Simulation summary

According to r2SCAN, IrSi64 (R-3m) has a formation enthalpy of 0.03 eV per atom.
As measured, GaTe (C2/m) has a formation enthalpy of -78.8 kJ/mol (298 K, calorimetry). At the rev-vdW-DF2 level, GaTe (R-3m) shows a formation enthalpy of -0.32 eV per atom.
According to r2SCAN+rVV10, trigonal In3PS3 (P3m1) has a formation enthalpy of -0.61 eV per atom.
At the r2SCAN level, monoclinic Hf12Zr24C36O (P2/m) (no spin) shows a formation enthalpy of -1.03 eV per atom.
At the r2SCAN+rVV10 level, In31MoTe16Se32 (Cm) shows a formation enthalpy of -0.55 eV per atom.
At the PBE0 level, triclinic Ba3La8AgF32 (P1) shows a formation enthalpy of -4.07 eV per atom.
At the r2SCAN level, orthorhombic ScMg2Ag (Cmcm) shows a formation enthalpy of -0.14 eV per atom.
According to r2SCAN+rVV10, Hf3SnC (Cmcm) has a formation enthalpy of -0.75 eV per atom.
At the r2SCAN+rVV10 level, trigonal Ga2BiTe (P-3m1) shows a formation enthalpy of -0.14 eV per atom.
At the r2SCAN+rVV10 level, Rb2PdF5 (P4/mmm) shows a formation enthalpy of -2.37 eV per atom.
According to r2SCAN, triclinic LiV40C16 (P1) (no spin) has a formation enthalpy of -0.39 eV per atom.
According to r2SCAN, Y2PtGa3 (Cm) has a formation enthalpy of -0.96 eV per atom.